Simulation summary

| crystal | space group | method | result |
|---|---|---|---|
| RaSn3 | P63/mmc | r2SCAN | ΔE vs. competing phases 28 meV atom⁻¹; total density of states (TDOS) at E_F 0.44 per eV per atom |
| BaBi2O4 | C2/m | r2SCAN | ΔE vs. competing phases -29 meV atom⁻¹ |
| NiSiSr | P4/nmm | r2SCAN+rVV10 | ΔE vs. competing phases 40 meV atom⁻¹; total density of states (TDOS) at E_F 0.54 per eV per atom |
| As3SiZr2 | P-4m2 | r2SCAN | ΔE vs. competing phases 33 meV atom⁻¹; total density of states (TDOS) at E_F 0.26 per eV per atom |
| Ca2S3Y | P-3m1 | r2SCAN | ΔE vs. competing phases 12 meV atom⁻¹; total density of states (TDOS) at E_F 0.21 per eV per atom |
| K16O12Si7 | P-43n | r2SCAN | ΔE vs. competing phases 74 meV atom⁻¹ |
| BNTh | Cmcm | r2SCAN | ΔE vs. competing phases 1 meV atom⁻¹; total density of states (TDOS) at E_F 0.27 per eV per atom |
| Bi2InAlSe6 | R3m | optB86b-vdW | ΔE vs. competing phases 59 meV atom⁻¹; total density of states (TDOS) at E_F 0.09 per eV per atom |
| Au2O4Zn | C2/c | r2SCAN | ΔE vs. competing phases 9 meV atom⁻¹ |
| Cl21K11Na10 | Imm2 | r2SCAN+rVV10 | ΔE vs. competing phases 40 meV atom⁻¹ |
| Br2H2Hf | P-4m2 | optB86b-vdW | ΔE vs. competing phases 31 meV atom⁻¹ |
| AuClTe2 | Cmcm | r2SCAN+rVV10 | ΔE vs. competing phases -48 meV atom⁻¹; total density of states (TDOS) at E_F 0.06 per eV per atom |
| lithium boronitride (Li3BN2) | C2/m | r2SCAN+rVV10 | ΔE vs. competing phases 18 meV atom⁻¹ |
| RhSb2TcZr2 | P-4m2 | r2SCAN | ΔE vs. competing phases 162 meV atom⁻¹; total density of states (TDOS) at E_F 1.21 per eV per atom |
| Bi2InPSe3 | P3m1 | rev-vdW-DF2 | ΔE vs. competing phases 72 meV atom⁻¹ |
| BaBi6Nd | Fm-3m | r2SCAN+rVV10 | ΔE vs. competing phases 77 meV atom⁻¹ |
| BaMg2RhH8 | Pmmm | r2SCAN+rVV10 | ΔE vs. competing phases 35 meV atom⁻¹; total density of states (TDOS) at E_F 0.13 per eV per atom |
| GaRbSe2 | C2/c | r2SCAN | ΔE vs. competing phases 34 meV atom⁻¹ |
| Ba5O6 | Cm | r2SCAN | ΔE vs. competing phases 9 meV atom⁻¹ |
| BrF3Sn | Cmc21 | rev-vdW-DF2 | ΔE vs. competing phases 40 meV atom⁻¹ |
| NaSbTe2 | Cc | r2SCAN+rVV10 | ΔE vs. competing phases 21 meV atom⁻¹ |